{"formula": "monoclinic HfO2", "sg": "P21/c", "case": "oxygen divacancy (V_O–V_O), charge +1, spin 1/2, on the O site with 4 Hf at a mean 2.20 Å and the O site with 3 Hf at a mean 2.08 Å, about C1 symmetry, nucleus: Hf with 5 O at 2.03 to 2.23 Å, 3.43 Å from the atom with the most spin", "xc": "hybrid DFT (HSE06)", "remark": "hardly checked against measurements for such a metal; the orbital term is left out, and may be large; the isotropic part lacks core polarization", "A_iso(¹⁷⁷Hf) [MHz]": -15.1, "axial hyperfine constant b of hafnium-177 with A∥ = a + 2b [MHz]": 8.58}
{"formula": "HfZrO4", "sg": "Pc", "case": "vacancy of O, polar orthorhombic phase, Hf and Zr in alternate (001) planes, charge -1, spin 1/2, on the O site with 2 Hf and 2 Zr at a mean 2.19 Å, about C1 symmetry, nucleus: Hf with 6 O at 2.05 to 2.21 Å, 3.26 Å from the atom with the most spin", "xc": "r2SCAN on HSE06 geometries", "remark": "hardly checked against measurements for such a metal; the isotropic part lacks core polarization", "A_iso(¹⁷⁷Hf) [MHz]": -14.4, "axial hyperfine constant b of hafnium-177 with A∥ = a + 2b [MHz]": 3.64}
{"formula": "hafnon (HfSiO4)", "case": "silicon monovacancy (V_Si), charge -3, spin 1/2, about Cs symmetry, nucleus: Hf with 8 O at 1.91 to 2.35 Å, 4.5 Å from the atom with the most spin", "xc": "r2SCAN on HSE06 geometries", "remark": "this charge is never the stable one; the isotropic part lacks core polarization", "A_iso(¹⁷⁷Hf) [MHz]": 6.34, "axial hyperfine constant b of hafnium-177 with A∥ = a + 2b [MHz]": 0.68}